Crystal; Space group; System; Theory; Remark; Result
IrPd2Sn4; R-3m; -; vdW-DF2; -; average DOS within approximately ±0.2 eV of the Fermi level 0.344 states/eV per atom
Ti2As; P31m; neutral Ti vacancy (12-fold site), 54-atom cell; r2SCAN+D3(BJ); -; average DOS within approximately ±0.4 eV of the Fermi level 0.720 states/eV per atom
ScHfN(11-20) surface; P3m1; 6.4 Å film; HSE; -; average DOS within approximately ±0.2 eV of the Fermi level 0.510 states/eV per atom
Ca3Ag2Al7; R-3m; Cd-on-Ag substitution (Cd_Ag), 1 in 8; r²SCAN; -; average DOS within approximately ±0.4 eV of the Fermi level 0.356 states/eV per atom
CoCuSn2; P-3m1; -; DFT-LDA; -; theoretical VBM–CBM gap 0.00 eV
ZrVGe(001) surface; I4/mmm; 7.2 Å film; HSE; doubtful: it includes the strain energy of another functional's geometry; E_surf 1.80 J m-2
LaRuSn3; I4mm; -; PET-OMat-S (machine-learned potential); without LO-TO splitting; highest-frequency Γ mode without LO–TO splitting 238 1/cm
CaOBr; -; Se-on-Br substitution (Se_Br) in a sheet, 1 in 8; HSE; -; "theoretical maximum bandgap in the neighbourhood of the Fermi energy 1.952 eV; theoretical E_LUMO − E_HOMO 1.269 eV; M_tot per cell 1 Bohr magnetons; largest local spin magnetic moment μ_spin 0.706 Bohr magnetons"